Compound & Case & Theory & Remark & Franck–Condon relaxation energy in charge state +2 after a vertical transition from charge state +1 [eV] & Mean number of phonons emitted (Huang–Rhys factor) on relaxing in charge state +2 from the charge +1 geometry & Effective mode energy in charge state +2, one-dimensional +2/+1 configuration coordinate [meV] & Franck–Condon relaxation energy in charge state +1 after a vertical transition from charge state +2 [eV] & Mean number of phonons emitted (Huang–Rhys factor) on relaxing in charge state +1 from the charge +2 geometry & Effective mode energy in charge state +1, one-dimensional +2/+1 configuration coordinate [meV] \\
\hline
monoclinic HfO₂ & silver at the hafnium position, net spin 1 μB at charge +2 and 0 μB at charge +1, in a metastable form at charge +1 & HISS & such values missed their lab check & 1.23 & 38 & 28 & 1.33 & 38 & 30 \\